Computed values

## cleavage of the Si–N bond of the silicon nitride cluster model Si(OH)$_3$-NH$_2$ by HF in aqueous solution, 1 M etchant, 3 more waters treated explicitly, associative channel
ωB97M-V/C-PCM//B3LYP-D4 results
remark: this method missed its lab check; the change with temperature is unreliable; ωB97M-V's Si-N barriers are far below those from measured etch rates
log10 of the Eyring rate per bond in s⁻¹ (80 °C, 1 mol/L of etchant): 9.7

## breaking of the B-O bond in a cluster model of B$_2$O$_3$, B(OH)$_2$-OB(OH)$_2$, on reaction with H$_3$PO$_4$ in the aqueous phase, 1 M etchant, 3 more waters treated explicitly, associative channel
r2SCAN-D4/SMD//B3LYP-D4 results
remark: this method missed its lab check; the change with temperature is unreliable
log10 of the Eyring rate per bond in s⁻¹ (80 °C, 1 mol/L of etchant): 5.3
log10 of the Eyring rate per bond in s⁻¹ (160 °C, 1 mol/L of etchant): 4.8

## the aqueous cleavage of the Si-O bond of SiH3-OSiH3 (a cluster model of hydrogen silsesquioxane) by acid hydrolysis with H3O⁺, 3 further explicit waters, etchant at 1 mol/L, associative path
LC-ωPBE-D3(BJ)/SMD//B3LYP-D4 results
remark: this method missed its lab check; the change with temperature is unreliable; probably too high, as the hydronium must stay beside the bond
log10 of the Eyring rate per bond in s⁻¹ (80 °C, 1 mol/L of etchant): 0.6
log10 of the Eyring rate per bond in s⁻¹ (160 °C, 1 mol/L of etchant): 1.3

## cleavage of the Si–N bond of the silicon nitride cluster model Si(OH)$_3$-NH$_2$ by HCl in aqueous solution, 3 more waters included explicitly, 1 mol dm⁻³ etchant with its components already associated, proceeds associatively
LC-ωPBE-D3(BJ)/SMD//B3LYP-D4 results
remark: this method missed its lab check; the change with temperature is unreliable; ωB97M-V's Si-N barriers are far below those from measured etch rates
log10 of the Eyring rate per bond in s⁻¹ (80 °C, 1 mol/L of preassociated etchant): 6.1

## wet-chemical oxidation of the silicon–germanium bond in SiH(SiH$_3$)$_2$–GeH$_3$ (SiGe cluster model) by aqueous peracetic acid, one-step oxidation, [etchant] = 1 M, 3 extra explicit H2O
PBE0-D3(BJ)/SMD//B3LYP-D4 results
remark: this method missed its lab check; the change with temperature is unreliable; ωB97M-V's barriers for Ge and SiGe are far above those from measured etch rates
log10 of the Eyring rate per bond in s⁻¹ (80 °C, 1 mol/L of etchant): -5.6

## cleavage of the Si–C bond in SiF$_3$-CH(SiH$_3$)$_2$ (model cluster for SiC or SiCO) by aqueous OH⁻, 1 M etchant, 3 more waters treated explicitly, associative channel
ωB97M-V/C-PCM//B3LYP-D4 results
remark: this method missed its lab check; the change with temperature is unreliable
log10 of the Eyring rate per bond in s⁻¹ (80 °C, 1 mol/L of etchant): -4.8

## aqueous cleavage of the Si-O bond of Si(OH)3-OSO2OH (a cluster model of SiO2 in sulfuric acid) by water (helped by H3PO4), 1 M etchant, 3 more waters treated explicitly, associative channel
r2SCAN-D4/SMD//B3LYP-D4 results
remark: this method missed its lab check; the change with temperature is unreliable
log10 of the Eyring rate per bond in s⁻¹ (80 °C, 1 mol/L of etchant): 6.5
log10 of the Eyring rate per bond in s⁻¹ (160 °C, 1 mol/L of etchant): 7.6

## Ge-Ge bond cleavage by aqueous HF in the Ge(SiH$_3$)$_2$(OH)-GeH$_3$ cluster model of SiGe, 3 additional explicit water molecules, 1 M etchant, direct pathway without adduct formation
LC-ωPBE-D3(BJ)/SMD//B3LYP-D4 results
remark: this method missed its lab check; the change with temperature is unreliable; ωB97M-V's barriers for Ge and SiGe are far above those from measured etch rates
log10 of the Eyring rate per bond in s⁻¹ (80 °C, 1 mol/L of etchant): -11.4

## breaking of the Si-O bond in a cluster model of SiO$_2$, SiF$_3$-OSiH$_3$, on reaction with HF in the aqueous phase, 1 M etchant, 3 more waters treated explicitly, associative channel
ωB97M-V/C-PCM//B3LYP-D4 results
remark: this method missed its lab check; the change with temperature is unreliable
log10 of the Eyring rate per bond in s⁻¹ (80 °C, 1 mol/L of etchant): 4.9

## cleavage of the Si–N bond of the silicon nitride cluster model Si(NHSiH$_3$)$_2$(OH)-NHSiH$_3$ by H$_2$SO$_4$ in aqueous solution, 3 more waters included explicitly, 1 mol dm⁻³ etchant with its components already associated, proceeds associatively
PBE0-D3(BJ)/SMD//B3LYP-D4 results
remark: this method missed its lab check; the change with temperature is unreliable; ωB97M-V's Si-N barriers are far below those from measured etch rates
log10 of the Eyring rate per bond in s⁻¹ (80 °C, 1 mol/L of preassociated etchant): 7.4
log10 of the Eyring rate per bond in s⁻¹ (160 °C, 1 mol/L of preassociated etchant): 6.5

## Si–C scission (cluster: Si(OH)$_3$-CH$_3$, model for: low-k SiCOH, etchant: aq. F⁻), 1 M etchant, 3 more waters treated explicitly, associative channel
ωB97M-V/C-PCM//B3LYP-D4 results
remark: this method missed its lab check; the change with temperature is unreliable
log10 of the Eyring rate per bond in s⁻¹ (80 °C, 1 mol/L of etchant): -10.9

## wet-etch step in which liquid water breaks the Si-C bond of Si(OH)$_2$F-CH$_2$SiH$_3$ (cluster model for SiC or SiCO), 3 additional explicit water molecules, pure water, associative mechanism
DLPNO-CCSD(T)/CBS//B3LYP-D4 plus ωB97M-V/SMD solvation results
remark: this method missed its lab check; the change with temperature is unreliable
log10 of the Eyring rate per bond in s⁻¹ (80 °C, in pure water): -16.0
log10 of the Eyring rate per bond in s⁻¹ (160 °C, in pure water): -12.3

## Ga-O bond cleavage by H$_3$PO$_4$ in aqueous solution in Ga(OH)$_2$(H$_2$O)-OIn(OH)$_2$(H$_2$O) (a cluster model for In, Ga, Zn or Sn oxides such as IGZO or ITO), 3 additional explicit H₂O, etchant at 1 mol L⁻¹, path starting with binding of the new group at the metal center
ωB97M-V/C-PCM//B3LYP-D4 results
remark: this method missed its lab check; the change with temperature is unreliable; the metal has fewer neighbors than in many solids, so may react far more easily than its film; the metal may hold too few waters; ωB97M-V's barriers on metals are below measured ones; forms with a further bridge, which can be much lower, were left out
log10 of the Eyring rate per bond in s⁻¹ (80 °C, 1 mol/L of etchant): 7.4
log10 of the Eyring rate per bond in s⁻¹ (160 °C, 1 mol/L of etchant): 8.4

## aqueous Zr-O scission with H$_2$PO$_4$⁻ as the etching species (Zr(OH)$_3$-OZr(OH)$_3$ cluster for ZrO$_2$), 3 additional explicit H₂O, etchant at 1 mol L⁻¹, path starting with binding of the new group at the metal center
PBE0-D3(BJ)/SMD//B3LYP-D4 results
remark: this method missed its lab check; the change with temperature is unreliable; the metal has fewer neighbors than in many solids, so may react far more easily than its film; the metal may hold too few waters; ωB97M-V's barriers on metals are below measured ones; forms with a further bridge, which can be much lower, were left out
log10 of the Eyring rate per bond in s⁻¹ (80 °C, 1 mol/L of etchant): 6.2
log10 of the Eyring rate per bond in s⁻¹ (160 °C, 1 mol/L of etchant): 7.3

## the aqueous cleavage of the In-O bond of In(OH)2(H2O)-OSn(OH)3 (a cluster model of an oxide of In, Ga, Zn or Sn, such as IGZO or ITO) by acid hydrolysis with H3O⁺, 3 further explicit waters, etchant at 1 mol/L, hydrolysis
LC-ωPBE-D3(BJ)/SMD//B3LYP-D4 results
remark: this method missed its lab check; the change with temperature is unreliable; the metal has fewer neighbors than in many solids, so may react far more easily than its film; the metal may hold too few waters; ωB97M-V's barriers on metals are below measured ones; forms with a further bridge, which can be much lower, were left out
log10 of the Eyring rate per bond in s⁻¹ (80 °C, 1 mol/L of etchant): 4.9
log10 of the Eyring rate per bond in s⁻¹ (160 °C, 1 mol/L of etchant): 6.0

## oxidative attack of aqueous HO$_2$⁻ on the Ge–Si bond of the Ge(OH)$_3$–SiH$_3$ cluster model of SiGe, stepwise oxidation mechanism, 3 additional explicit waters, etchant concentration 1 mol/L
LC-ωPBE-D3(BJ)/SMD//B3LYP-D4 results
remark: this method missed its lab check; the change with temperature is unreliable; ωB97M-V's barriers for Ge and SiGe are far above those from measured etch rates
log10 of the Eyring rate per bond in s⁻¹ (80 °C, 1 mol/L of etchant): -0.8

## cleavage of the Si–O bond in Si(CH$_3$)$_3$-OSiH$_3$, a molecular model of low-k organosilicate glass, by aqueous H$_2$SO$_4$, 3 more waters included explicitly, 1 mol dm⁻³ etchant with its components already associated, proceeds directly with no adduct
ωB97M-V/C-PCM//B3LYP-D4 results
remark: this method missed its lab check; the change with temperature is unreliable
log10 of the Eyring rate per bond in s⁻¹ (80 °C, 1 mol/L of preassociated etchant): -1.1
log10 of the Eyring rate per bond in s⁻¹ (160 °C, 1 mol/L of preassociated etchant): 0.0

## Si–N bond cleavage by H$_3$PO$_4$ together with H$_3$O⁺ in the silicon nitride cluster model SiF$_3$-N(SiH$_3$)$_2$ in aqueous solution, 3 more waters included explicitly, 1 mol dm⁻³ etchant with its components already associated, proceeds associatively
LC-ωPBE-D3(BJ)/SMD//B3LYP-D4 results
remark: this method missed its lab check; the change with temperature is unreliable; ωB97M-V's Si-N barriers are far below those from measured etch rates
log10 of the Eyring rate per bond in s⁻¹ (80 °C, 1 mol/L of preassociated etchant): 6.6
log10 of the Eyring rate per bond in s⁻¹ (160 °C, 1 mol/L of preassociated etchant): 5.9

## the aqueous oxidation of the Ge-H bond of GeH3-H by peracetic acid, 3 further explicit waters, etchant at 1 mol/L, one-step oxidation
LC-ωPBE-D3(BJ)/SMD//B3LYP-D4 results
remark: this method missed its lab check; the change with temperature is unreliable; B3LYP-D4 and ωB97M-V disagree, so the saddle may be misplaced; ωB97M-V's barriers for Ge and SiGe are far above those from measured etch rates
log10 of the Eyring rate per bond in s⁻¹ (80 °C, 1 mol/L of etchant): -11.4

## Si cluster model SiH(SiH$_3$)$_2$-H undergoing Si-H oxidation by aqueous ClO⁻, stepwise oxidation mechanism, 3 additional explicit waters, etchant concentration 1 mol/L
LC-ωPBE-D3(BJ)/SMD//B3LYP-D4 results
remark: this method missed its lab check; the change with temperature is unreliable
log10 of the Eyring rate per bond in s⁻¹ (80 °C, 1 mol/L of etchant): -7.2

## aqueous-phase oxidation of SiH$_2$(OH)-SiH$_2$F (a model cluster for silicon) by HO$_2$⁻ at the Si-Si bond, stepwise oxidation mechanism, 3 additional explicit waters, etchant concentration 1 mol/L
r2SCAN-D4/SMD//B3LYP-D4 results
remark: this method missed its lab check; the change with temperature is unreliable
log10 of the Eyring rate per bond in s⁻¹ (80 °C, 1 mol/L of etchant): 11.3

## breaking of the Ga-N bond in a cluster model of GaN, Ga(OH)$_2$(H$_2$O)-NHGa(OH)$_2$(H$_2$O), on reaction with HBr in the aqueous phase, reactants plus 3 explicit H2O, preformed etchant complex conc. 1 M, incoming group attaches to the metal first
r2SCAN-D4/SMD//B3LYP-D4 results
remark: this method missed its lab check; the change with temperature is unreliable; the metal has fewer neighbors than in many solids, so may react far more easily than its film; the metal may hold too few waters; ωB97M-V's barriers on metals are below measured ones; forms with a further bridge, which can be much lower, were left out
log10 of the Eyring rate per bond in s⁻¹ (80 °C, 1 mol/L of preassociated etchant): 4.3

## NH$_3$-assisted hydrolysis of the Ta–O bond in the Ta$_2$O$_5$ cluster model TaO(OH)$_2$-OTaO(OH)$_2$ in aqueous solution, hydrolysis in 1 M etchant with 3 extra explicit solvent waters
ωB97M-V/C-PCM//B3LYP-D4 results
remark: this method missed its lab check; the change with temperature is unreliable; rough, as its top isn't a saddle; the metal has fewer neighbors than in many solids, so may react far more easily than its film; the metal may hold too few waters; ωB97M-V's barriers on metals are below measured ones; forms with a further bridge, which can be much lower, were left out
log10 of the Eyring rate per bond in s⁻¹ (80 °C, 1 mol/L of etchant): -2.4

## the aqueous cleavage of the Si-O bond of Si(CH3)(OH)2-OSiH3 (a cluster model of a low-k organosilicate) by acid hydrolysis with H3O⁺, 3 further explicit waters, etchant at 1 mol/L, associative path
r2SCAN-D4/SMD//B3LYP-D4 results
remark: this method missed its lab check; the change with temperature is unreliable; probably too high, as the hydronium must stay beside the bond
log10 of the Eyring rate per bond in s⁻¹ (80 °C, 1 mol/L of etchant): -1.2
log10 of the Eyring rate per bond in s⁻¹ (160 °C, 1 mol/L of etchant): -0.4

## aqueous cleavage of the Si-Si bond of Si(OSiH3)2(SiH3)-SiH3 (a cluster model of silicon under its native oxide) by water, direct reaction in pure water with 3 more waters included explicitly, no intermediate adduct
ωB97M-V/C-PCM//B3LYP-D4 results
remark: this method missed its lab check; the change with temperature is unreliable
log10 of the Eyring rate per bond in s⁻¹ (80 °C, in pure water): -3.5
log10 of the Eyring rate per bond in s⁻¹ (160 °C, in pure water): -2.0

## neutral hydrolysis of the Ge-F bond of [GeF$_4$-F]⁻ in water, 3 additional explicit water molecules, pure water, associative mechanism
LC-ωPBE-D3(BJ)/SMD//B3LYP-D4 results
remark: this method missed its lab check; the change with temperature is unreliable
log10 of the Eyring rate per bond in s⁻¹ (80 °C, in pure water): 4.0
log10 of the Eyring rate per bond in s⁻¹ (160 °C, in pure water): 5.5

## aqueous cleavage of the Si-Si bond of SiH3-SiH3 (a cluster model of silicon) by F⁻, 1 M etchant, 3 more waters treated explicitly, associative channel
LC-ωPBE-D3(BJ)/SMD//B3LYP-D4 results
remark: this method missed its lab check; the change with temperature is unreliable
log10 of the Eyring rate per bond in s⁻¹ (80 °C, 1 mol/L of etchant): -4.8

## the aqueous cleavage of the Ge-F bond of [GeF5-F]²⁻ by OH⁻, 3 further explicit waters, etchant at 1 mol/L, dissociative path
r2SCAN-D4/SMD//B3LYP-D4 results
remark: this method missed its lab check; the change with temperature is unreliable; continuum solvation is poor at so high a charge; rough, as its top isn't a saddle
log10 of the Eyring rate per bond in s⁻¹ (80 °C, 1 mol/L of etchant): -8.9

## the aqueous cleavage of the Si-O bond of Si(OH)F2-OH by OH⁻, 3 further explicit waters, etchant at 1 mol/L, associative path
LC-ωPBE-D3(BJ)/SMD//B3LYP-D4 results
remark: this method missed its lab check; the change with temperature is unreliable
log10 of the Eyring rate per bond in s⁻¹ (80 °C, 1 mol/L of etchant): 1.9

## wet-chemical oxidation of the germanium–silicon bond in Ge(OH)$_2$F–SiH$_3$ (SiGe cluster model) by aqueous peracetic acid, stepwise oxidation mechanism, 3 additional explicit waters, etchant concentration 1 mol/L
PBE0-D3(BJ)/SMD//B3LYP-D4 results
remark: this method missed its lab check; the change with temperature is unreliable; a lower path may exist; ωB97M-V's barriers for Ge and SiGe are far above those from measured etch rates
log10 of the Eyring rate per bond in s⁻¹ (80 °C, 1 mol/L of etchant): 0.5

## aqueous oxidation of the Si-H bond of Si(OSiH3)(SiH3)(OH)-H (a cluster model of silicon with oxygen) by H2O2, stepwise oxidation mechanism, 3 additional explicit waters, etchant concentration 1 mol/L
r2SCAN-D4/SMD//B3LYP-D4 results
remark: this method missed its lab check; the change with temperature is unreliable
log10 of the Eyring rate per bond in s⁻¹ (80 °C, 1 mol/L of etchant): 3.0

## breaking of the Si-O bond in a cluster model of SiO$_2$, Si(OSiH$_3$)F$_2$-OSiH$_3$, on reaction with H$_3$PO$_4$ in the aqueous phase, 1 M etchant, 3 more waters treated explicitly, associative channel
r2SCAN-D4/SMD//B3LYP-D4 results
remark: this method missed its lab check; the change with temperature is unreliable
log10 of the Eyring rate per bond in s⁻¹ (80 °C, 1 mol/L of etchant): 3.0
log10 of the Eyring rate per bond in s⁻¹ (160 °C, 1 mol/L of etchant): 2.8